First-principles data

| crystal | space group | system | functional | result |
|---|---|---|---|---|
| RuAl | P2/m | on the lattice of AgAl | PBEsol | density of states within about 0.2 eV of the Fermi energy 0.961 states/eV per atom; free-carrier plasma energy averaged over all directions 3.457 eV; direction-averaged ρλ 12.91 10⁻¹⁶ Ω m² |
| B27 TiSi | - | ε_biax = +1% in the (001) plane, all other strains zero | optB86b-vdW | density of states within about 0.2 eV of the Fermi energy 0.315 states/eV per atom; total energy per atom referenced to zero strain 3.173 meV per atom; average in-plane stress (tensile positive) 3.443 GPa |